At the r²SCAN+rVV10 level, CsDyZnSe3 in Cmcm shows a shortest Zn–Se bond length of 2.43 Å, a shortest Dy–Se bond length of 2.85 Å and a shortest Cs–Se bond length of 3.60 Å.
At the r2SCAN level, ScIn2Al in P4/mmm shows an incompressibility of 73 GPa.